With revPBE, we obtain for In substituting for Sn (site 2 of 2) in Sn3GeO8 (space group Immm) (1 in 6) (remark: doubtful: it includes the strain energy of another functional's geometry) a substitution energy E_sub of 2.13 eV.

Calculations on the point defect As_{C} (4-fold site) in Al₃C₃In (space group P6̄m2, no. 187) (1 in every 12 substituted) with SCAN (remark: doubtful: it includes the strain energy of another functional's geometry) yield a substitution energy E_sub of -1.00 eV.

With PET-OMAD-S (machine-learned potential), we obtain for the point defect Br_{S} (next to 1 Cd and 3 Zn) in ordered Cd₀.₅Zn₀.₅S (space group P3m1, no. 156) (1 in every 18 substituted) a substitution energy E_sub of 0.53 eV.

Calculations on the point defect Ba_{Cs} in CdCsF₃ (space group R3̄m, no. 166) (1 in every 8, with +3% equibiaxial strain parallel to (111) in the ordered crystal's frame) with DFT-PBE (remark: doubtful) yield a substitution energy E_sub of -1.46 eV.

Calculations on the point defect P_{Se} (next to 3 Mo) in MoS₂Se₂Ta (space group P3m1, no. 156) (1 in every 8 substituted) with PBE+D3(BJ) yield a substitution energy E_sub of 1.26 eV.

Calculations on the point defect I_{Te} in PbSeSnTe (space group R3m, no. 160) (1 in every 7 substituted) with DFT-PBEsol (remark: doubtful) yield a substitution energy E_sub of -0.33 eV.

Calculations on S substituting for N in rock-salt HfN (space group Fm-3m) (1 in 16) with DFT-PBEsol yield a substitution energy E_sub of 2.89 eV.

Calculations on the point defect Pb_{Ge} in GeMoSi₃W (space group P4mm, no. 99) (1 in every 4 substituted) with PET-OMAD-S (machine-learned potential) yield a substitution energy E_sub of 2.87 eV.